When Ni_Ga substitutional defect at a 30° Shockley partial with As core in GaAs (gallium arsenide) [F-43m] (Burgers vector 1/6⟨112⟩, line along ⟨110⟩, glide plane (111), core structure: glide set, with its core atoms paired along the line, one defect per 16.0 Å of line) is calculated with HSE06 on r2SCAN geometries (remark: the same calculation in r2SCAN missed its lab check in Si; includes the potential of a charged line, which depends on the cell), the E_b to the dislocation (E_b > 0 attractive), E_F − E_VBM = 0.12 eV is 0.64 eV and the E_b to the dislocation (E_b > 0 attractive), E_F − E_VBM = 0.93 eV is 0.64 eV. We ran DFT-r2SCAN on O on C's site at the perfect screw dislocation in SiC [F-43m] (Burgers vector 1/2⟨110⟩, line along ⟨110⟩, core structure: glide set, reconstructed with a double period, one defect per 12.3 Å of line) (remark: this method missed its lab check in Si) and found that its E_b to the dislocation (E_b > 0 attractive), E_F − E_VBM = 0.28 eV is 2.02 eV and its E_b to the dislocation (E_b > 0 attractive), E_F − E_VBM = 1.72 eV is 3.23 eV. When substitutional Zn on the Al site at the Al-core 90° Shockley partial in AlAs (aluminum arsenide) [F-43m] (Burgers vector 1/6⟨112⟩, line along ⟨110⟩, glide plane (111), core structure: glide set, with the double-period reconstruction, one defect per 16.1 Å of line) is calculated with DFT-r2SCAN (remark: this method missed its lab check in Si; includes the potential of a charged line, which depends on the cell), the binding energy to the dislocation (positive = attractive) for a mid-gap Fermi level, charge state +1 at the core and -1 in the bulk is 0.69 eV and the binding energy to the dislocation in charge state -1 (positive = attractive) is -0.12 eV. When In_Ga substitutional defect at a 30° Shockley partial with P core in GaP (gallium phosphide) [F-43m] (Burgers vector 1/6⟨112⟩, line along ⟨110⟩, glide plane (111), core structure: glide set, with its core atoms paired along the line, one defect per 15.4 Å of line) is calculated with HSE06 on r2SCAN geometries (remark: the same calculation in r2SCAN missed its lab check in Si), the binding energy to the dislocation in charge state 0 (positive = attractive) is 0.25 eV. When H interstitial at the perfect 60° dislocation in Si [Fd-3m] (Burgers vector 1/2⟨110⟩, line along ⟨110⟩, glide plane (111), core structure: glide set, with a 5/7 ring and its core atoms paired along the line, one defect per 15.4 Å of line) is calculated with HSE06 on r2SCAN geometries (remark: the same calculation in r2SCAN missed its lab check), the E_b to the dislocation (E_b > 0 attractive), E_F − E_VBM = 0.23 eV is 0.61 eV and the E_b to the dislocation (E_b > 0 attractive), E_F − E_VBM = 0.73 eV is 0.89 eV. We ran RPBE on PBEsol geometries on Re on Nb's site at the 1/2⟨111⟩ screw dislocation in Nb [Im-3m] (Burgers vector 1/2⟨111⟩, line along ⟨111⟩, one defect per 8.5 Å of line) (remark: the same calculation in r2SCAN missed its lab check in other metals; only the best place tried, as it's hardly bound or is repelled) and found that its dislocation binding energy E_b (E_b > 0 means attraction) is -0.03 eV. When Te_P substitutional defect at a 30° Shockley partial with In core in InP (indium phosphide) [F-43m] (Burgers vector 1/6⟨112⟩, line along ⟨110⟩, glide plane (111), core structure: glide set, with its core atoms paired along the line, one defect per 16.7 Å of line) is calculated with DFT-r2SCAN (remark: this method missed its lab check in Si; includes the potential of a charged line, which depends on the cell), the binding energy to the dislocation in charge state +1 (positive = attractive) is 0.38 eV.